Compound; System; Method; Remark; Result
aqueous [As(PO4)(OH)2]²⁻; "trigonal pyramidal, singlet, ligand bound by 1 phosphoryl O; ligand, in any protonation state: phosphate"; ωB97M-V/SMD//B3LYP-D4 with no outer waters; -; "HOMO energy -9.191 eV; LUMO energy (may be a diffuse state) 1.230 eV; continuum solvation energy -889.1 kJ/mol; dipole moment (about the center of mass) 14.42 D"
Ge(100)-2×1 surface saturated with H–Ge–Ge–OH dimers, all oriented the same way within a row; "In atom (in C2H6In; bonded to 2 C, and to 2 O of the surface) of reacted InMe3 (split into C2H6In (on O) and CH3 (on Ge)), adsorbate coverage of 0.78 per nm²"; r2SCAN ΔSCF on r2SCAN+rVV10 geometries; "its lab check passed, but had no case like this; its calibration, in a metal, may not carry over; other products may be lower"; core-level In 3d5/2 binding energy (from the vacuum level of the adsorbate-free surface, calibrated to one measured line) 449.57 eV